First-principles data

crystal & space group & functional & calculated band gap [eV] \\
\hline
BaCdAlF7 & P2/c & r²SCAN+rVV10 & 5.75 \\
Cd$_{14}$TiTe$_{16}$ & P$\bar{4}$2$_1$m & HSE06 & 1.55 \\
Ba3SrTe2Se2 & R-3m & r²SCAN+rVV10 & 1.92 \\
ZrSn2O6 & Pnnm & HSE06 & 3.68 \\
B$_4$O$_3$N$_2$ & Cmcm & HSE06 & 6.39 \\
Zn8P2SeS3Br2 & P-4 & HSE06 & 2.74 \\
FeAs$_3$ & P2$_1$/c & r²SCAN & 0.36 \\
InAl$_3$P$_4$ & P$\bar{4}$3m & HSE06 & 2.41 \\
BaBON & R$\bar{3}$c & HSE06 & 4.05 \\
NaGeP & P63mc & HSE06 & 1.10 \\
ScMgNi$_4$ & F$\bar{4}$3m & r²SCAN & 0.00 \\
Pb$_5$Ta$_4$O$_{15}$ & P$\bar{3}$c1 & HSE06 & 3.94 \\
SrLaSiO$_3$N & Pnma & HSE06 & 4.31 \\
ZnBeS$_2$ & I$\bar{4}$2d & DD-RSH-CAM with spin-orbit coupling & 4.71 \\
LiMg$_3$IrPtGa$_2$ & P3m1 & r²SCAN+rVV10 & 0.00 \\
Mg$_2$Si$_2$As$_3$P & C2 & r²SCAN & 1.53 \\